hafnium lead carbide MAX phase by r²SCAN -> shear modulus 82.2 GPa, Young's modulus 205 GPa